Computed values

Sn2CdPbSe4 [No. 3] was studied in PBEsol, where its energy relative to the I4/mmm order equals 2.605 meV/atom. Cs2NaInBr6 [Fm-3m] was studied in r²SCAN, where its Poisson's ratio (Hill average) equals 0.262, its longitudinal speed of sound in a polycrystal equals 2.813 km/s, its transverse speed of sound in a polycrystal equals 1.598 km/s and its elastic Debye temperature equals 161.9 K.